Simulation summary

1. Zr4NiP in P4/mcc: anisotropic Eliashberg theory in r²SCAN superconducting temperature by anisotropic Eliashberg theory in r2SCAN, with any correction for spin-orbit coupling 2.4 K
2. AgAl8 in I4/mmm: anisotropic Eliashberg theory in r²SCAN superconducting temperature by anisotropic Eliashberg theory in r2SCAN, with any correction for spin-orbit coupling 0.4 K
3. D019 Al3La: anisotropic Eliashberg theory in r²SCAN superconducting temperature by anisotropic Eliashberg theory in r2SCAN, with any correction for spin-orbit coupling 0.0 K
4. AsZr in Fm-3m: anisotropic Eliashberg theory in r²SCAN superconducting temperature by anisotropic Eliashberg theory in r2SCAN, with any correction for spin-orbit coupling 7.9 K
5. AlB2-type B2V: anisotropic Eliashberg theory in r²SCAN superconducting temperature by anisotropic Eliashberg theory in r2SCAN, with any correction for spin-orbit coupling 0.4 K
6. BeCuPd2 in P4/mmm: anisotropic Eliashberg theory in r²SCAN superconducting temperature by anisotropic Eliashberg theory in r2SCAN, with any correction for spin-orbit coupling 0.0 K
7. Al12Si in Im-3: anisotropic Eliashberg theory in r²SCAN superconducting temperature by anisotropic Eliashberg theory in r2SCAN, with any correction for spin-orbit coupling 1.9 K
8. BN3Zr4 in R-3m, spin-orbit: if heavy: anisotropic Eliashberg theory in r²SCAN superconducting temperature by anisotropic Eliashberg theory in r2SCAN, with any correction for spin-orbit coupling 11.5 K
9. Ti6Si2B in P-62m: anisotropic Eliashberg theory in r²SCAN superconducting temperature by anisotropic Eliashberg theory in r2SCAN, with any correction for spin-orbit coupling 0.0 K
10. GePRu2 in P2_1/m, spin-orbit: if heavy: anisotropic Eliashberg theory in r²SCAN superconducting temperature by anisotropic Eliashberg theory in r2SCAN, with any correction for spin-orbit coupling 0.0 K
11. C3V4 in Cmmm: anisotropic Eliashberg theory in r²SCAN superconducting temperature by anisotropic Eliashberg theory in r2SCAN, with any correction for spin-orbit coupling 3.1 K
12. Dy2Ga3Rh in Cm: anisotropic Eliashberg theory in r²SCAN superconducting temperature by anisotropic Eliashberg theory in r2SCAN, with any correction for spin-orbit coupling 2.1 K
13. Y4MgAg3 in Pmmm: anisotropic Eliashberg theory in r²SCAN superconducting temperature by anisotropic Eliashberg theory in r2SCAN, with any correction for spin-orbit coupling 0.7 K
14. hcp Ru in P63/mmc: anisotropic Eliashberg theory in r²SCAN superconducting temperature by anisotropic Eliashberg theory in r2SCAN, with any correction for spin-orbit coupling 1.5 K
15. Heusler Ag2InPr: anisotropic Eliashberg theory in r²SCAN superconducting temperature by anisotropic Eliashberg theory in r2SCAN, with any correction for spin-orbit coupling 0.3 K
16. B2NdRu3 in P6/mmm: anisotropic Eliashberg theory in r²SCAN superconducting temperature by anisotropic Eliashberg theory in r2SCAN, with any correction for spin-orbit coupling 4.1 K
17. S5Sc6 in C2/m: anisotropic Eliashberg theory in r²SCAN superconducting temperature by anisotropic Eliashberg theory in r2SCAN, with any correction for spin-orbit coupling 0.2 K
18. La5N4H in C2/m: anisotropic Eliashberg theory in r²SCAN superconducting temperature by anisotropic Eliashberg theory in r2SCAN, with any correction for spin-orbit coupling 1.6 K
19. CaRh5Sc4 in P4/mmm: anisotropic Eliashberg theory in r²SCAN superconducting temperature by anisotropic Eliashberg theory in r2SCAN, with any correction for spin-orbit coupling 0.0 K
20. Ti5O in C2/m, spin-orbit: if heavy: anisotropic Eliashberg theory in r²SCAN superconducting temperature by anisotropic Eliashberg theory in r2SCAN, with any correction for spin-orbit coupling 0.5 K
21. Si3Sr2Zn in Fmmm: anisotropic Eliashberg theory in r²SCAN superconducting temperature by anisotropic Eliashberg theory in r2SCAN, with any correction for spin-orbit coupling 7.8 K
22. Ba3Nb2O7 in I4/mmm: anisotropic Eliashberg theory in r²SCAN superconducting temperature by anisotropic Eliashberg theory in r2SCAN, with any correction for spin-orbit coupling 0.0 K
23. ZrTiC2 in R-3m: anisotropic Eliashberg theory in r²SCAN superconducting temperature by anisotropic Eliashberg theory in r2SCAN, with any correction for spin-orbit coupling 0.0 K
24. As3SiTi2 in P-4m2: anisotropic Eliashberg theory in r²SCAN superconducting temperature by anisotropic Eliashberg theory in r2SCAN, with any correction for spin-orbit coupling 1.0 K